Compound & Symmetry & System & Theory & Remark & Result \\
\hline
ordered Ga$_{0.5}$Al$_{0.5}$Sb & C222 & As on the Sb site, 1 in every 16 substituted & DFT-PBEsol & - & DOS within ~0.4 eV of E$_F$ 0.363 states/eV per atom \\
Co$_3$Ni$_5$ & P2/m & neutral C interstitial, supercell of 32 atoms & DFT-PBEsol & - & DOS within ~0.4 eV of E$_F$ 1.145 states/eV per atom; near-E$_F$ spin polarization -62.78 %; net spin magnetic moment per cell 30.28 μB; highest spin magnetic moment among all atomic sites 1.717 μB \\
NbFeNi$_2$ & I4/mmm & vanadium on the Nb site, 1 in every 9 substituted & DFT-r2SCAN & doubtful & DOS within ~0.4 eV of E$_F$ 0.648 states/eV per atom; near-E$_F$ spin polarization -42.82 %; net spin magnetic moment per cell 19.51 μB; highest spin magnetic moment among all atomic sites 2.633 μB \\
MgSc2ZrO & P2/m & - & DFT-r2SCAN & - & DOS within ~0.4 eV of E$_F$ 0.617 states/eV per atom \\
Ca$_4$Cu & P$\bar{1}$ & - & DFT-PBEsol & - & DOS within ~0.4 eV of E$_F$ 1.005 states/eV per atom \\
Ti$_2$Ir$_{13}$Rh & Cm & closely spaced dopants & OFR2 & - & DOS within ~0.4 eV of E$_F$ 0.763 states/eV per atom \\
La$_2$SnPbO$_2$ & P4mm & - & TM & doubtful & DOS within ~0.4 eV of E$_F$ 0.262 states/eV per atom \\
La8As3P3N & R-3m & neutral P vacancy, 30-atom cell & DFT-HSE06 & - & DOS within ~0.4 eV of E$_F$ 0.557 states/eV per atom \\
Hf3Fe2In3 & P31m & Cd substituting for In, 1 in 9 & DFT-PBEsol & - & DOS within ~0.4 eV of E$_F$ 0.789 states/eV per atom \\
Ta$_4$Co$_3$ & P6/mmm & neutral Ta-site vacancy (15-fold site), supercell of 28 atoms & r2SCAN+rVV10 & - & DOS within ~0.4 eV of E$_F$ 0.943 states/eV per atom \\
TiAu$_2$ & I4/mmm & - & DFT-r2SCAN & - & DOS within ~0.4 eV of E$_F$ 0.509 states/eV per atom; near-E$_F$ spin polarization 42.39 %; highest spin magnetic moment among all atomic sites 0.488 μB \\
Cu$_3$AsSe$_4$ & I$\bar{4}$2m & - & DFT-HSE06 & - & DOS within ~0.4 eV of E$_F$ 0.117 states/eV per atom \\
Zr$_2$Ta$_2$WC$_5$ & Cm & Ti on the Zr site (site 2 of 2), 1 in every 6 substituted & DFT-r2SCAN & - & DOS within ~0.4 eV of E$_F$ 0.289 states/eV per atom \\
Ti$_2$CSi MAX phase & - & - & r2SCAN+rVV10 & - & DOS within ~0.4 eV of E$_F$ 0.363 states/eV per atom \\
NbMnAu$_2$ & P4/mmm & - & DFT-r2SCAN & - & DOS within ~0.4 eV of E$_F$ 0.574 states/eV per atom; highest spin magnetic moment among all atomic sites 4.059 μB \\
Ba$_2$Au$_4$AgSi$_3$ & C222 & Ge on the Si site (5-fold site), 1 in every 9 substituted & DFT-HSE06 & - & DOS within ~0.4 eV of E$_F$ 0.318 states/eV per atom \\
rock-salt ScSe & Fm-3m & - & optB88-vdW & - & DOS within ~0.4 eV of E$_F$ 0.673 states/eV per atom \\
ordered Sn$_{0.125}$Ge$_{0.8125}$Si$_{0.0625}$ & Cm & neutral Ge-site vacancy (site 11 of 13), supercell of 32 atoms & AM05 & - & DOS within ~0.4 eV of E$_F$ 0.171 states/eV per atom \\
VSnS4 & C2/m & - & HISS & doubtful: the run may have ended in a false, metastable or unconverged electronic or spin state & DOS within ~0.4 eV of E$_F$ 0.279 states/eV per atom; near-E$_F$ spin polarization 79.50 %; highest spin magnetic moment among all atomic sites 1.645 μB \\
Nb$_4$VN$_5$ & P$\bar{6}$m2 & O on the N site (site 2 of 3), 1 in every 20 substituted & r2SCAN-L & - & DOS within ~0.4 eV of E$_F$ 0.113 states/eV per atom \\
WMoNi2 & P4/mmm & Fe substituting for W, 1 in 8 & DFT-PBEsol & - & DOS within ~0.4 eV of E$_F$ 0.974 states/eV per atom; near-E$_F$ spin polarization -2.37 %; highest spin magnetic moment among all atomic sites 2.208 μB \\
Zr$_4$RuPd & P4/mmm & neutral Zr-site vacancy (13-fold site), supercell of 24 atoms & MS2 & - & DOS within ~0.4 eV of E$_F$ 0.986 states/eV per atom \\
Ru2B3 & P63/mmc & - & DFT (LDA) & - & DOS within ~0.4 eV of E$_F$ 0.214 states/eV per atom \\
TaCo$_6$Al$_5$ & Cmmm & neutral Al-site vacancy (site 3 of 3), supercell of 36 atoms & DFT-r2SCAN & doubtful & DOS within ~0.4 eV of E$_F$ 0.398 states/eV per atom; near-E$_F$ spin polarization 35.09 %; net spin magnetic moment per cell 4.694 μB; highest spin magnetic moment among all atomic sites 0.904 μB \\